Calculations on Hf9MoCr3Mn [P63/mmc] with DFT (PBE) yield a max. atomic spin moment ms of 0.490 μB.